First-principles data

compound, space group, case, functional, remark, ¹⁷O HFC principal value Aii (lowest in magnitude) [MHz], ¹⁷O HFC principal value Aii (second largest in magnitude) [MHz], oxygen-17 hyperfine interaction tensor eigenvalue farthest from zero [MHz], A_iso^core(¹⁷O) [MHz]
HfO2, Pca21, "La on Hf's site, charge +2, spin 3/2, about C1 symmetry, nucleus: O with 1 O at 2.08 Å and 4 Hf at 2.20 to 2.32 Å, 6.33 Å from the atom with the most spin", HSE06 hybrid DFT, "a lower, rearranged state exists; the ground state is unsure; the defect's images may have set the spin's place; the electron may be partly the host's own", -1.63, -1.77, -66.7, 18.5